Task: estimate the PBEsol on r2SCAN geometries result for substitutional Ta on the Ru site in amorphous Ru50Ta50 (mean over sites) (remark: not checked against measurements; a learned potential made the glass; only 1 site gave a value; sites were chosen for an easy hop of the host's atom).
Answer: defect-pair binding energy with a neighbouring V_Ru (positive: attractive, negative: repulsive) -0.02 eV

Task: estimate the PBEsol on r2SCAN geometries result for substitutional Bi on the Ru site in amorphous Ru72B28 (mean over sites) (remark: not checked against measurements; a learned potential made the glass; some hops differ from the host atom's; sites were chosen for an easy hop of the host's atom).
Answer: defect-pair binding energy with a neighbouring V_Ru (positive: attractive, negative: repulsive) 0.96 eV

Q: What does RPBE on r2SCAN geometries give for substitutional Ga on the Ru site in amorphous Ru80P20 (mean over sites) (remark: not checked against measurements; a learned potential made the glass; sites were chosen for an easy hop of the host's atom)?
A: The defect-pair binding energy with a neighbouring V_Ru (positive: attractive, negative: repulsive) is 0.25 eV.